Compound & Space group & Method & ΔH$_{f}$ [eV atom⁻¹] \\
\hline
cubic elpasolite Cs$_{2}$F$_{6}$KY & - & r2SCAN & -3.60 \\
Li$_{4}$O$_{6}$OsY & C2, monoclinic & r2SCAN & -2.23 \\
Ti3Rh2In3 & P-62m & r2SCAN & -0.56 \\
Ga$_{2}$TaZn & P4/mmm, tetragonal & r2SCAN & -0.09 \\
Fe$_{2}$ScTa & P4/mmm, tetragonal & r2SCAN & 0.01 \\
InY$_{5}$Zn$_{4}$ & P4/mmm, tetragonal & r2SCAN & -0.44 \\
Ge$_{2}$HNi$_{6}$ & Fm$\bar{3}$m, cubic & r2SCAN & -0.23 \\
BGaPt$_{6}$Sr$_{2}$ & R$\bar{3}$m, rhombohedral & r2SCAN & -0.79 \\
Au$_{3}$Bi & Pmmn, orthorhombic & r2SCAN & 0.04 \\
Ba2Al2Ge2P & C2/m & r2SCAN & -0.67 \\
C11H9F2N5OS & P-1 & r2SCAN+rVV10 & -0.18 \\
O$_{12}$PbRb$_{4}$U$_{3}$ & Im$\bar{3}$m, cubic & r2SCAN & -2.81 \\